## zinc-blende SiGe (space group F-43m)
PET-OMAD-S (machine-learned potential) results
energy relative to the Pmma phase: 1.41 meV per atom